crystal & case & method & remark & result \\
\hline
amorphous indium gallium zinc oxide with an atomic ratio of In:Ga:Zn = 10:1:1 & Ga atom (bonded to 4 O; 2.77 Å from the defect) at an O vacancy holding two H (charge +2; as one H on metal and a hydroxyl; the missing O was bonded to 2 Ga and 1 Zn; nearest metals Ga at 1.8 Å, Zn at 1.9 Å, Ga at 2.8 Å, Ga at 3.2 Å and In at 3.5 Å) & HSE06 on r2SCAN geometries & such values missed their lab check; a learned potential made the glass; the sign means little, as η is near 1 & quadrupole coupling C_Q of ⁷¹Ga -18.4 MHz \\
bare Rh(111) surface & C atom (in C2H5N; bonded to 2 H and N, and to Rh of the surface) of the adsorbed product of the step NMe2* → MeN=CH2* + H* (earlier: NMe2 is adsorbed alone), surface concentration Γ = 1.01 nm⁻² & r2SCAN ΔSCF on r2SCAN+rVV10 geometries & not checked against measurements; the product may have lower forms & core-level C 1s binding-energy shift (relative to C bonded to 3 H and N in gaseous HNMe2, after adding the adsorbate-free surface's work function) -2.26 eV; initial-state part of the C 1s shift (relative to C bonded to 3 H and N in gaseous HNMe2, after adding the adsorbate-free surface's work function) 1.56 eV; final-state (screening) part of the C 1s shift (relative to C bonded to 3 H and N in gaseous HNMe2, after adding the adsorbate-free surface's work function) -3.82 eV \\
bare Mo(110) & band of the antisymmetric stretch of H bonded to Mo and Si (mixed with the symmetric stretch of H bonded to Mo and Si; the higher in wavenumber of 2 such; one mode per cell) at the reacting site before the step SiH2Cl* → SiH2* + Cl* (earlier: SiH2Cl2 dissociates at its bond to Cl), 1.1 nm² cell & r2SCAN+rVV10 & - & share of the named motion in the band 71 % \\
O$_{2}$* splitting into 2 O* on Ru(10$\bar{1}$5) precovered with 2.4 Me-amd per nm² & 1.69 nm² cell, Me-amd: N,N'-dimethylacetamidinate & rev-vdW-DF2 & this method missed its lab check on clean surfaces' barriers; the clean surface's cell may differ in width & energy of the transition state less that on the clean surface, both relative to the gas 0.37 eV \\